tungsten(VI) oxide (P1, No. 1) by DFT-PBE => energy of formation -2.12 eV/atom; vs observed: WO3 (P21/c): formation enthalpy -201.45 kcal/mol (298 K, yellow form)
GaAlSe3 (R-3, No. 148) by DFT-r2SCAN (remark: doubtful: it includes the strain energy of another functional's geometry) => energy of formation -0.70 eV/atom
WMo2CrN4 (P-3m1, No. 164) by DFT (LDA) (remark: doubtful: it includes the strain energy of another functional's geometry) => energy of formation -0.76 eV/atom
Na2BaMgP2O8 (P-3m1, No. 164) by SevenNet-0+D3(BJ) (machine-learned potential) => energy of formation -2.69 eV/atom
SnSiO4 (I-4) by SevenNet-0 (machine-learned potential) => energy of formation -2.10 eV/atom
mercurous fluoride (I4/mmm, No. 139) by SevenNet-0+D3(BJ) (machine-learned potential) => energy of formation -1.20 eV/atom; vs observed: formation enthalpy -485 kJ/mol for Hg2F2 (298 K)
La2RuFeSi2 (P-4m2, No. 115) by DFT-PBEsol => energy of formation -0.70 eV/atom
MoAg (Pm-3m, No. 221) by r2SCAN+rVV10 => energy of formation 1.04 eV/atom